First-principles data

1. tetragonal La2Mn2O3Te2 in No. 139, ε_biax = -0.8% in the (100) plane: LDA+U maximum atom-resolved spin moment 4.445 μB
2. HfVSi2O7 in C2, at 4.5 GPa: DFT (r2SCAN) maximum atom-resolved spin moment 2.378 μB
3. rhombohedral nickel stannate (NiSnO3) in No. 148: hybrid DFT (HSE06) maximum atom-resolved spin moment 1.756 μB
4. rhombohedral cobalt tin fluoride (CoSnF6) in No. 148: DFT (LDA) (remark: doubtful: it relaxed to a cell whose proportions differ from the given one's by over 8%) maximum atom-resolved spin moment 2.631 μB
5. tetragonal BaMnSn intermetallic in No. 129: optB88-vdW maximum atom-resolved spin moment 3.793 μB
6. trigonal titanium manganese oxide (TiMn2O6) in No. 162: hybrid DFT (HSE06) (remark: not the ground state) maximum atom-resolved spin moment 2.689 μB
7. hexagonal SrNi intermetallic in No. 194, at the lattice parameters of BaNi: HSE03 maximum atom-resolved spin moment 0.943 μB
8. cubic barium scandium iron oxide (Ba2ScFeO6) in No. 225: r²SCAN-L (remark: not the ground state) maximum atom-resolved spin moment 2.247 μB
9. LiYNiSi in F-43m, on the lattice of LiYPdSi: DFT (LDA) maximum atom-resolved spin moment 0.000 μB
10. AgNi2VS4 in P-42m, -1.2% uniaxial strain along [110]: hybrid DFT (HSE06) maximum atom-resolved spin moment 0.963 μB, total energy per atom referenced to zero strain 0.380 meV/atom, uniaxial stress (tension positive) -0.452 GPa
11. triclinic manganese chromium selenide (MnCr2Se4) in No. 2, ε_biax = -1% in the (001) plane: SCAN+rVV10 maximum atom-resolved spin moment 4.189 μB
12. trigonal nickel perrhenate (NiRe2O8) in No. 164, +3% biaxial strain parallel to (0001), zero out-of-plane strain: rVV10 maximum atom-resolved spin moment 1.646 μB, total energy per atom referenced to zero strain 10.68 meV/atom, average of the two in-plane principal stresses (tension taken as positive) 3.407 GPa
13. Fr2MoCuI6 in Fm-3m: hybrid DFT (HSE06) (remark: not the ground state) maximum atom-resolved spin moment 2.619 μB
14. orthorhombic MnAlPb intermetallic in No. 62: DFT (r2SCAN) maximum atom-resolved spin moment 3.766 μB
15. monoclinic V4I3Br5 in No. 8: LDA+U (remark: not the ground state) maximum atom-resolved spin moment 2.724 μB
16. tetragonal Cs2MoOBr5 in No. 107, ε_biax = +1.5% in the (001) plane: N12-SX maximum atom-resolved spin moment 0.867 μB
17. hexagonal cesium neodymium sulfide (CsNdS2) in No. 194, ε_biax = -1.5% in the (0001) plane: PBEsol+U maximum atom-resolved spin moment 2.964 μB, total energy per atom referenced to zero strain 3.607 meV/atom, average of the two in-plane principal stresses (tension taken as positive) -1.317 GPa
18. Hg2MnZnS2Se2 in P1: DFT (LDA) maximum atom-resolved spin moment 4.554 μB
19. trigonal NbMoSeTe3 in No. 156, ε_biax = -1.5% in the (0001) plane: optB86b-vdW (remark: doubtful: a missing or small moment may come from starting with too little spin, or none) maximum atom-resolved spin moment 0.002 μB
20. RbNiAsF6 in P3: optPBE-vdW maximum atom-resolved spin moment 1.665 μB
21. stannite-type Cu2CoGeSe4: hybrid DFT (HSE06) maximum atom-resolved spin moment 2.508 μB
22. rhombohedral CaMnSi2O6 in No. 148: DD-RSH-CAM maximum atom-resolved spin moment 4.587 μB
23. Ge2MnSe4 in R-3m, at 2 GPa: HSE12s maximum atom-resolved spin moment 4.380 μB
24. cubic molybdenum dioxide (MoO2) in No. 225: DFT-PBEsol maximum atom-resolved spin moment 1.401 μB
25. rhombohedral Cd5Mn3Se4Te4 in No. 160, at the lattice parameters of Cd5Zn3Se4Te4: HSEsol maximum atom-resolved spin moment 4.584 μB
26. tetragonal VSn3 intermetallic in No. 139: DFT (LDA) (remark: doubtful: differences from other cells or methods may come from unequal k-meshes, smearings or other settings) maximum atom-resolved spin moment 2.289 μB
27. FrMnCl3 in P63/mmc: hybrid DFT (HSE06) (remark: not the ground state) maximum atom-resolved spin moment 4.615 μB
28. rhombohedral barium nickel oxide (Ba3NiO4) in No. 167, uniaxial strain ε = +1.2% along [11-20]: DFT-PBEsol maximum atom-resolved spin moment 1.233 μB, total energy per atom referenced to zero strain 0.834 meV/atom, uniaxial stress (tension positive) 1.225 GPa
29. tetragonal silver chromium bismuth fluoride (AgCr2BiF8) in No. 97: r²SCAN+rVV10 maximum atom-resolved spin moment 3.250 μB
30. monoclinic rubidium ruthenium oxide (Rb4RuO4) in No. 12: PBEsol+SOC maximum atom-resolved spin moment 1.231 μB, largest orbital moment magnitude on any atom 0.035 μB
31. rhombohedral rubidium chromium fluoride (RbCrF6) in No. 148, ε_biax = -3.6% in the (0001) plane: HSEsol maximum atom-resolved spin moment 0.885 μB, total energy per atom referenced to zero strain 4.114 meV/atom, average of the two in-plane principal stresses (tension taken as positive) -1.385 GPa
32. RhO2F6 in P-1, at 2 GPa: HISS maximum atom-resolved spin moment 1.294 μB